r²SCAN-D4/SMD//B3LYP-D4 run on scission of the Si-N bond of Si(NHSiH3)2(NH2)-NH2 (a Si3N4 model cluster) by HF2⁻ in aqueous solution, 3 further explicit waters, etchant at 1 mol/L, associative path (remark: this method missed its lab check; the change with temperature is unreliable; ωB97M-V's Si-N barriers are far below those from measured etch rates) finished: log10 of the Eyring rate per bond in s⁻¹ (80 °C, 1 mol/L of etchant) = 7.3
LC-ωPBE-D3(BJ)/SMD//B3LYP-D4 run on aqueous cleavage of the Si-Si bond of SiH-Si under the dimer of a nine-atom cage cut from Si(100) and capped with H (a cluster model of silicon) by HF, 3 further explicit waters, etchant at 1 mol/L, direct path with no adduct (remark: this method missed its lab check; the change with temperature is unreliable; rough, as its top isn't a saddle) finished: log10 of the Eyring rate per bond in s⁻¹ (80 °C, 1 mol/L of etchant) = -8.5
r²SCAN-D4/SMD//B3LYP-D4 run on combined attack of HF and H3O⁺ in water that cleaves the Zr–N bond of the oxidized zirconium nitride surface model ZrF3-NHZr(OH)3, 3 further explicit waters, etchant at 1 mol/L, its parts already together, a path on which the metal first binds the new group (remark: this method missed its lab check; the change with temperature is unreliable; the metal has fewer neighbors than in many solids, so may react far more easily than its film; the metal may hold too few waters; ωB97M-V's barriers on metals are below measured ones; forms with a further bridge, which can be much lower, were left out) finished: log10 of the Eyring rate per bond in s⁻¹ (80 °C, 1 mol/L of preassociated etchant) = 3.9
r²SCAN-D4/SMD//B3LYP-D4 run on Si(OSiH3)3–OH + H2O (aqueous Si–O cleavage, SiO2 cluster model), 3 further explicit waters, in pure water, associative path (remark: this method missed its lab check; the change with temperature is unreliable) finished: log10 of the Eyring rate per bond in s⁻¹ (80 °C, in pure water) = 1.1, log10 of the Eyring rate per bond in s⁻¹ (160 °C, in pure water) = 1.5
PBE0-D3(BJ)/SMD//B3LYP-D4 run on Si–N bond cleavage in Si(NHSiH3)2F-NHSiH3 (a silicon nitride cluster model) by OH⁻ with N(CH3)4⁺ in aqueous solution, 3 further explicit waters, etchant at 1 mol/L, its parts already together, associative path (remark: this method missed its lab check; the change with temperature is unreliable; ωB97M-V's Si-N barriers are far below those from measured etch rates) finished: log10 of the Eyring rate per bond in s⁻¹ (80 °C, 1 mol/L of preassociated etchant) = 5.7
LC-ωPBE-D3(BJ)/SMD//B3LYP-D4 run on OH⁻-induced Si–O bond scission in Si(CH3)2F–OSiH3 (low-k OSG cluster model) in aqueous solution, 3 further explicit waters, etchant at 1 mol/L, associative path (remark: this method missed its lab check; the change with temperature is unreliable) finished: log10 of the Eyring rate per bond in s⁻¹ (80 °C, 1 mol/L of etchant) = 2.9
PBE0-D3(BJ)/SMD//B3LYP-D4 run on H3PO4-promoted Si–N hydrolysis of the silicon nitride model cluster Si(NH2)3-NHSi(NH2)3 in water, 3 further explicit waters, etchant at 1 mol/L, associative path (remark: this method missed its lab check; the change with temperature is unreliable; probably overstates the barrier, as another protonated group would leave first; ωB97M-V's Si-N barriers are far below those from measured etch rates) finished: log10 of the Eyring rate per bond in s⁻¹ (80 °C, 1 mol/L of etchant) = 6.3, log10 of the Eyring rate per bond in s⁻¹ (160 °C, 1 mol/L of etchant) = 7.7
ωB97M-V/C-PCM//B3LYP-D4 run on the aqueous cleavage of the Si-N bond of Si(NH2)3-NH2 (a cluster model of silicon nitride) by water (helped by acetic acid), 3 further explicit waters, etchant at 1 mol/L, associative path (remark: this method missed its lab check; the change with temperature is unreliable; ωB97M-V's Si-N barriers are far below those from measured etch rates) finished: log10 of the Eyring rate per bond in s⁻¹ (80 °C, 1 mol/L of etchant) = 5.9